rev-vdW-DF2 gives the band of the umbrella of CH3 bonded to N (2 modes per cell) at the reacting site after the step O-H* + O-Hf(C5H5)(NMe2)2* → (O)2Hf(C5H5)(NMe2)* + HNMe2 (earlier: HfCp(NMe2)3 binds at O-H and loses NMe2 as HNMe2) on amorphous SiO2 surface with 4.1 OH groups per nm² (in-plane cell area of 1.5 nm²) (remark: not checked against measurements; one small patch, and a learned potential made the glass; the product may have lower forms) a per-cell infrared absorption intensity for light polarized normal to the surface of 1.0 km/mol.
PBEsol gives the band of the antisymmetric Si-N stretch of NH bonded to two Si (one mode per cell) at the reacting site after the step N-H* + SiMe2(NMe2)2 → N-SiMe(NMe2)2* + CH4 on β-Si3N4(0001) (NH2: 6.0 nm⁻², NH: 6.0 nm⁻²) (in-plane cell area of 1.5 nm²) (remark: not checked against measurements; the product may have lower forms; rough, from few k-points) a sum of the two in-plane components of the infrared intensity per cell of 210 km/mol.
PBEsol gives the band of the bend of H bonded to two Si (mixed with the bend of SiH bonded to two Si; the higher in wavenumber of 2 such; one mode per cell) at the reacting site after the step Cl* + H* → HCl(g) (with both atoms from the first of two neighbouring top atoms that aren't dimerised (SiH-Cl and SiH-H); each site atom also has an outer H) on otherwise H-covered Si(001)-2×1 (2.4 nm² cell) (remark: not checked against measurements; the product may have lower forms; rough, from few k-points) a sum of the two in-plane components of the infrared intensity per cell of 12 km/mol.